Calculated properties

Task: estimate the r2SCAN meta-GGA result for silicon-doped tetragonal-phase ZrO2 (P42/nmc), doping level 6.25% of cation sites (stress-free, Zr30Si2O64 SQS supercell, one configuration) (remark: the same calculation in r2SCAN+rVV10 missed its lab check; the tetragonal cell is distorted, and is tetragonal only on average).
Answer: direction-averaged clamped-strain static permittivity 48.2, minimum principal value of the static relative permittivity tensor at fixed strain 20.0, intermediate principal static dielectric constant (strain-clamped) 49.6 and largest principal static dielectric constant at fixed strain 75.1

Q: What does DFT (PBEsol) give for the P21/c monoclinic phase of HfO2 with Ba dopants at 3.12% of cation sites and charge-neutralizing O vacancies at 1.56% of sites (epitaxial constraint: polar phase (001), biaxial strain +3%, orientation of lowest energy for this phase, 1 SQS, Hf31BaO63) (remark: not checked against measurements)?
A: The direction-averaged clamped-strain static permittivity is 19.1, the εr,⊥ (static, clamped), long axis and twofold axis in the film's plane is 20.7, the ε∞ (mean) is 4.91, the minimum principal value of the static relative permittivity tensor at fixed strain is 16.4, the intermediate principal static dielectric constant (strain-clamped) is 20.0 and the largest principal static dielectric constant at fixed strain is 20.8.

Q: What does r2SCAN+rVV10 give for Hf0.5Zr0.5O2:Ce (6.25 cat%) in the monoclinic P21/c phase (epitaxial constraint: polar phase (111), biaxial strain -1%, orientation of lowest energy for this phase, 1 SQS, Hf15Zr15Ce2O64) (remark: not checked against measurements; the monoclinic phase is strongly distorted)?
A: The direction-averaged clamped-strain static permittivity is 28.0, the out-of-plane static dielectric constant at constant strain, long axis about 55° and twofold axis about 55° off the film normal, the normal lying in its acute angle is 25.2, the ε∞ (mean) is 4.86, the minimum principal value of the static relative permittivity tensor at fixed strain is 17.3, the intermediate principal static dielectric constant (strain-clamped) is 24.7 and the largest principal static dielectric constant at fixed strain is 42.0.

Q: What does r2SCAN meta-GGA give for Al-doped tetragonal (P42/nmc) HfO2 with Al on 12.5% of cation sites and compensating vacancies on 3.12% of O sites (epitaxial constraint: polar phase (111), biaxial strain +2%, orientation of lowest energy for this phase, 1 SQS, Hf28Al4O62) (remark: the same calculation in r2SCAN+rVV10 missed its lab check; the tetragonal cell is distorted, and is tetragonal only on average)?
A: The direction-averaged clamped-strain static permittivity is 26.7, the out-of-plane static permittivity at fixed strain, fourfold axis about 55° from the film normal is 24.3, the minimum principal value of the static relative permittivity tensor at fixed strain is 18.2, the intermediate principal static dielectric constant (strain-clamped) is 27.7 and the largest principal static dielectric constant at fixed strain is 34.2.